- CdHgMg₂Se₄ (Cm, monoclinic): MACE-MPA-0 (machine-learned potential) formation energy from the elements -0.83 eV atom⁻¹
- Cr₄MgMnSe₈ (I4̄m2, tetragonal), Co_{Cr} center, 1-in-8 replacement: DFT (r2SCAN) a 7.523 Å, unit-cell edge length c 10.63 Å, mean dopant-site bond length (CN = 6) 2.447 Å, relative change in mean atomic volume -1.463 %
- NaAgCl6 (P-1), neutral Li interstitial, 32-atom cell: DD-RSH-CAM calculated E_LUMO − E_HOMO 0.824 eV, cell spin magnetic moment 1 μB, maximum site-projected spin moment 0.419 μB
- Ti10Mn8FeRu (I4/mmm): DFT (r2SCAN) (remark: doubtful) formation energy from the elements -0.22 eV atom⁻¹
- Y4In3GaAl8 (I4/mmm): hybrid DFT (HSE06) average volume per atom 20.4 Å3/atom
- UAgCu4 (F-43m): DFT-LDA (remark: not the ground state; doubtful: the run may have ended in a false, metastable or unconverged electronic or spin state) electronic density of states near the Fermi level (within about 0.4 eV) 2.539 states/eV per atom, maximum site-projected spin moment 0.000 μB
- CaCu₂O₃ (Pmmn, orthorhombic): vdW-DF2 electronic density of states near the Fermi level (within about 0.4 eV) 0.285 states/eV per atom
- AgCl₆PdTl₂ (Fm3̄m, cubic), Zn_{Tl} center, 1-in-8 replacement: hybrid DFT (HSE06) (remark: doubtful) electronic density of states near the Fermi level (within about 0.4 eV) 0.293 states/eV per atom
- low quartz (silica): DFT (r2SCAN) (remark: doubtful: two programs disagree under PBEsol) Poisson's ratio (Hill) 0.082 [measured: Poisson's ratio 0.082 (trigonal, polycrystal, 293 K, isotropic average from single-crystal data)]
- Ni2AgAl3 (P4/mmm), (110) surface, 8.1 Å film: DFT (r2SCAN) mean nearest-neighbour (NN) spacing 2.485 Å, extent of the slab's atomic coordinates along the surface normal 6.253 Å, shortest nearest-neighbor distance 2.365 Å
- C₃NbW₂ (P6̄m2, hexagonal), N_{C} center (next to 6 W), 1-in-12 replacement: r2SCAN+D3(BJ) electronic density of states near the Fermi level (within about 0.4 eV) 0.290 states/eV per atom
- LaO₂SbY (I4mm, tetragonal), (1 0 0) slab, 9.8 Å thick: DFT (r2SCAN) (remark: doubtful) E_vac − EF 2.69 eV
- Nb₂S₈TiV (Cmmm, orthorhombic): hybrid DFT (HSE06) electronic density of states near the Fermi level (within about 0.4 eV) 0.462 states/eV per atom
- ZrTaC2 (C2/m), neutral Ta vacancy, 32-atom cell: DFT (PBEsol) mean radial shift ⟨Δr⟩ of the defect's first neighbours (negative if inward) 0.109 Å, largest displacement magnitude among host-lattice atoms 0.162 Å
- AsHgSb (R3m, rhombohedral): TM (remark: doubtful: it includes the strain energy of another functional's geometry) formation energy from the elements 0.08 eV atom⁻¹
- GeSc₄Te₃ (Cmmm, orthorhombic), As_{Ge} center, 1-in-4 replacement: DFT (PBEsol) substitution energy E_sub -0.92 eV
- Hf₃N₈TiZr₄ (R3̄m, rhombohedral), C_{N} center (next to 3 Hf and 3 Zr), 1-in-16 replacement: DFT (r2SCAN) electronic density of states near the Fermi level (within about 0.4 eV) 0.327 states/eV per atom
- CoFe₂Pt₃ (Cmmm, orthorhombic), (0 1 0) slab, 17.0 Å thick: DFT (PBEsol) electronic density of states near the Fermi level (within about 0.2 eV) 0.909 states/eV per atom, spin polarization near the Fermi level -52.72 %, maximum site-projected spin moment 3.140 μB
- RhPt2B (Pmmn), (100) surface, 6.9 Å film: HSE12s E_vac − EF 4.88 eV
- GdNaSe₂ (R3̄m, rhombohedral), (112̄0) slab, 6.2 Å thick: DFT (r2SCAN) IP 4.51 eV
- CuNi₂PdSc₄ (R3̄m, rhombohedral), Zn_{Pd} center, 1-in-4 replacement: DFT (PBEsol) substitution energy E_sub 1.06 eV
- V2Ga, (110) film, about 11 Å thick: DFT-LDA (remark: doubtful) E_vac − EF 4.87 eV
- Al₂Ga₂PSb₃ (Cm, monoclinic): DFT (r2SCAN) average volume per atom 26.7 Å3/atom
- Nb₅Te (Cmmm, orthorhombic), (0 1 0) slab, 20.6 Å thick: DFT (r2SCAN) electronic density of states near the Fermi level (within about 0.2 eV) 0.822 states/eV per atom